monoclinic hafnia, complex of a substitutional S impurity at the O site and a substitutional Mg impurity at the Hf site, charge +2, at a 3-fold site of O, C1 symmetry by DFT-r2SCAN => ⟨d(S–O)⟩ over 2 O neighbors of the defect S 1.594 Å, net spin magnetic moment 0 Bohr magnetons